Simulation summary

crystal; symmetry; system; theory; result
AlPt6Zn8; R-3; -; r2SCAN; "lattice constant a 7.321 Å; lattice constant c 15.53 Å; density 11.89 g/cm³; mean distance to the nearest neighbour 2.525 Å; shortest distance between two atoms 2.514 Å"
rhombohedral perovskite AlBiO3; -; iridium substitutional on bismuth, substitution level 1/8; HSE06; "lattice constant a 5.331 Å; lattice constant c 13.32 Å; mean distance from the doped site to its 6 nearest neighbours 2.155 Å; change in volume per atom -1.750 %"
ordered AlAs0.5Sb0.5; Pmm2; tin substitutional on antimony (site 1 of 2), substitution level 1/12; r2SCAN; "lattice constant a 4.168 Å; lattice constant b 12.66 Å; lattice constant c 5.913 Å; mean distance from the doped site to its 4 nearest neighbours 2.616 Å; change in volume per atom -0.007 %"
Ga2S2Se; I41md; Hg substituting for Ga, 1 in 12; r2SCAN; "lattice constant a 6.931 Å; lattice constant c 10.59 Å; mean distance from the doped site to its 4 nearest neighbours 2.590 Å; change in volume per atom 1.835 %"
Cd3Zn3Se5Te; P3m1; Ga substituting for Zn (site 2 of 3), 1 in 12; r2SCAN; "lattice constant a 4.232 Å; lattice constant c 20.83 Å; mean distance from the doped site to its 4 nearest neighbours 2.582 Å; change in volume per atom 0.757 %"
brownmillerite In2O5Sr2; Ima2; manganese substitutional on indium (6-fold site), substitution level 1/8; r2SCAN; "lattice constant a 16.20 Å; lattice constant b 5.932 Å; lattice constant c 5.717 Å; mean distance from the doped site to its 6 nearest neighbours 2.068 Å; change in volume per atom -2.179 %"
LaOSn; P4/nmm; -; r2SCAN; "lattice constant a 4.086 Å; lattice constant c 8.429 Å; density 6.458 g/cm³; mean distance to the nearest neighbour 2.625 Å; mean distance from Sn to its 4 nearest neighbours 3.127 Å"
ordered Sn0.5Ge0.25Si0.25; I-42d; -; HSE06; "lattice constant a 6.066 Å; lattice constant c 12.13 Å; density 5.032 g/cm³; mean distance to the nearest neighbour 2.616 Å; shortest distance between two atoms other than H 2.605 Å"